First-principles data

We ran HSEsol on TaNi₂Al₂Ge (I4/mmm) (remark: doubtful: the cell and its end members may not have kept one structure) and found that its energy of mixing from TaNi2Al3 and TaNi2Ge3 in the P4/mmm structure is -71.78 meV/atom. We ran optB88-vdW on Ta2Ni4AlGe5 (I4/mmm) (remark: doubtful: it includes the strain energy of another functional's geometry) and found that its energy of mixing from TaNi2Al3 and TaNi2Ge3 in the P4/mmm structure is -3.021 meV/atom.